Within vdW-DF3-opt2, HfNi2Si3 [#115] is found to have a near-Fermi-level density of states (DOS, window half-width ≈ 0.2 eV) of 0.367 states/eV per atom.
Within SG4, AuInMg2Se4 [#8] is found to have a near-Fermi-level density of states (DOS, window half-width ≈ 0.2 eV) of 0.062 states/eV per atom.
Within HSE06+D3(BJ), Bi2Te3-type In2Te3 [#166] ([11-20] axis strained uniaxially by +4.5%) is found to have a near-Fermi-level density of states (DOS, window half-width ≈ 0.2 eV) of 0.177 states/eV per atom, a total energy per atom referenced to zero strain of 11.39 meV per atom and a σ (uniaxial, tension positive) of 2.603 GPa.
Within DFT (LDA), TaTi [#123] is found to have a near-Fermi-level density of states (DOS, window half-width ≈ 0.2 eV) of 1.947 states/eV per atom and an average electron speed at the Fermi level of 3.864 10⁵ m/s.
Pd3RhSc4 [#123] was studied in vdW-DF3-opt1 (remark: doubtful), where its near-Fermi-level density of states (DOS, window half-width ≈ 0.2 eV) equals 0.594 states/eV per atom.
Within r2SCAN+rVV10+SOC, IrTaTi2 [#131] is found to have a near-Fermi-level density of states (DOS, window half-width ≈ 0.2 eV) of 0.961 states/eV per atom.
Al2Cd3La [#191] was studied in hybrid DFT (HSE06), where its near-Fermi-level density of states (DOS, window half-width ≈ 0.2 eV) equals 0.506 states/eV per atom.
Within DFT-PBEsol, ordered Hf0.5Zr0.5Mo [#225] (remark: doubtful: the average over energy may be far from the value at the Fermi level itself, and can even change the other way) is found to have a near-Fermi-level density of states (DOS, window half-width ≈ 0.2 eV) of 1.647 states/eV per atom.
L12 PdPt3 (keeping the Pt3Ag lattice) was studied in optB86b-vdW, where its near-Fermi-level density of states (DOS, window half-width ≈ 0.2 eV) equals 1.935 states/eV per atom.
Within vdW-DF2, CoMo [#123] (keeping the MoIr lattice) is found to have a near-Fermi-level density of states (DOS, window half-width ≈ 0.2 eV) of 1.003 states/eV per atom, an average electron speed at the Fermi level of 3.840 10⁵ m/s and a highest spin moment of any atom of 0.000 Bohr magnetons.
Within DFT (r2SCAN), BaNiZnAl2 [I4mm] is found to have a near-Fermi-level density of states (DOS, window half-width ≈ 0.2 eV) of 0.684 states/eV per atom, a GH of 23.50 GPa, a Young's modulus E in the Hill approximation of 59.34 GPa, an elastic constant C11 of 86.36 GPa, an elastic constant C12 of 24.64 GPa and an elastic constant C13 of 29.86 GPa.
AgAl2Ni [#225] was studied in rSCAN, where its near-Fermi-level density of states (DOS, window half-width ≈ 0.2 eV) equals 0.225 states/eV per atom and its average electron speed at the Fermi level equals 11.01 10⁵ m/s.
BaGe2 [#166] (keeping the SrGe2 lattice) was studied in optPBE-vdW, where its near-Fermi-level density of states (DOS, window half-width ≈ 0.2 eV) equals 0.181 states/eV per atom and its average electron speed at the Fermi level equals 4.023 10⁵ m/s.
Cd3SnTe4 [#166] was studied in DFT (r2SCAN), where its near-Fermi-level density of states (DOS, window half-width ≈ 0.2 eV) equals 0.151 states/eV per atom.
Within MS-B86bl, MoS6TaTi [#156] is found to have a near-Fermi-level density of states (DOS, window half-width ≈ 0.2 eV) of 0.377 states/eV per atom.
Within DFT (r2SCAN), Cu3Si4 [#139] is found to have a near-Fermi-level density of states (DOS, window half-width ≈ 0.2 eV) of 0.349 states/eV per atom.
Within WC, CoCu2NPd [#123] is found to have a near-Fermi-level density of states (DOS, window half-width ≈ 0.2 eV) of 0.713 states/eV per atom, a spin polarization around the Fermi energy of -68.94 % and a highest spin moment of any atom of 1.367 Bohr magnetons.
KS8 [#119] was studied in DFT (LDA), where its near-Fermi-level density of states (DOS, window half-width ≈ 0.2 eV) equals 0.366 states/eV per atom.
Al2Ti [#63] (keeping the MoAl2 lattice) was studied in LAK, where its near-Fermi-level density of states (DOS, window half-width ≈ 0.2 eV) equals 0.557 states/eV per atom.
Within WC, Cu3Ti5 [#115] is found to have a near-Fermi-level density of states (DOS, window half-width ≈ 0.2 eV) of 1.226 states/eV per atom, a spin polarization around the Fermi energy of 12.16 % and a highest spin moment of any atom of 0.335 Bohr magnetons.
Within rMS-RPBEl, AsTiZr [#139] (at p = 10 GPa) is found to have a near-Fermi-level density of states (DOS, window half-width ≈ 0.2 eV) of 0.483 states/eV per atom.
Within DFT (LDA), CuGa2V [#123] is found to have a near-Fermi-level density of states (DOS, window half-width ≈ 0.2 eV) of 0.349 states/eV per atom and an average electron speed at the Fermi level of 4.234 10⁵ m/s.
CoPdSn2 [P-3m1] (on the lattice of CoCuSn2) was studied in hybrid DFT (HSE06), where its near-Fermi-level density of states (DOS, window half-width ≈ 0.2 eV) equals 0.405 states/eV per atom and its average electron speed at the Fermi level equals 8.680 10⁵ m/s.
Within MS-B86bl, Si2Zr [#63] ([100] axis strained uniaxially by +3%) is found to have a near-Fermi-level density of states (DOS, window half-width ≈ 0.2 eV) of 0.261 states/eV per atom, a total energy per atom referenced to zero strain of 8.945 meV per atom and a σ (uniaxial, tension positive) of 5.657 GPa.